DFT results

polar orthorhombic Hf0.5Zr0.5O2 (space group 29) with cation-site Mg at 6.25% and compensating O vacancies on 3.12% of the O sublattice, zero pressure, single Hf15Zr15Mg2O62 SQS realization, lowest switching path found with all atoms free to move independently, 32 f.u. | PBEsol (remark: not checked against measurements) | ferroelectric switching barrier: 23.9 meV per formula unit